NiPtMn2Sb2 (space group P-62m)
functional: SCAN
average volume per atom: 17.3 Å3/atom

ordered In0.5Al0.5N (space group Cm), -2.25% uniaxial strain parallel to [010]
functional: PBEsol
lattice constant a: 12.19 Å
b-axis length: 3.233 Å
c lattice constant: 5.815 Å
crystallographic density Dx: 5.565 g cm⁻³
average nearest-neighbour interatomic distance: 1.952 Å
minimum first-shell coordination distance d_min of Al: 1.867 Å

MgZn2Te3 (space group Imm2), +3% biaxial strain in the (001) plane, other dimensions held
functional: PBEsol
remark: doubtful
static relative permittivity: 11.0

MnPt3O8 (space group C2/m), +0.75% biaxial strain in the (001) plane
functional: MACE-MPA-0 (machine-learned potential)
energy difference ΔE with respect to the unstrained lattice: 0.728 meV atom⁻¹
average in-plane stress (tensile positive): 1.355 GPa

ordered In0.5Ga0.5S (space group P-6m2)
functional: PET-OMAD-S+D3(BJ) (machine-learned potential)
average volume per atom: 22.2 Å3/atom

ReMoS4, sheet, under an in-plane biaxial strain of +4%
functional: PBE
work function Φ: 4.42 eV

Ru6WTa (space group P4/mmm)
functional: TPSS
density of states within about 0.2 eV of the Fermi energy: 1.035 states/eV per atom

ordered MoS0.5Se1.5 (space group P3m1)
functional: r2SCAN+rVV10
calculated VBM–CBM gap: 0.76 eV